Calculated properties

Compound	System	Theory	Remark	Increase in s-electron count within the atomic sphere relative to the same atom without the defect
non-crystalline In–Ga–Zn oxide with [In]:[Ga]:[Zn] = 1:3:6	Zn atom (with a share of the trapped electrons; neighbours O at 2.02, 2.03 and 2.05 Å; nearest metal Zn at 2.43 Å; 2.4 Å from the defect) at an O vacancy (charge 0; the missing O was bonded to 1 Ga and 3 Zn; nearest metals Zn at 1.5 Å, Ga at 2.2 Å, Zn at 2.4 Å, Zn at 2.6 Å and Ga at 3.1 Å)	DFT-r2SCAN	a learned potential made the glass; it may ionize in a larger cell	0.09
Ga-Zn-O in the amorphous phase (Ga:Zn at. ratio 1:5)	Zn atom (with a share of the trapped electrons; neighbours O at 1.94, 2.10 and 2.14 Å; nearest metal Zn at 2.42 Å; 1.59 Å from the defect) at an O vacancy (charge 0; the missing O was bonded to 1 Ga and 2 Zn; nearest metals Zn at 1.6 Å, Zn at 1.6 Å, Ga at 2.4 Å, Zn at 2.7 Å and Zn at 2.8 Å)	DFT-r2SCAN	a learned potential made the glass	0.07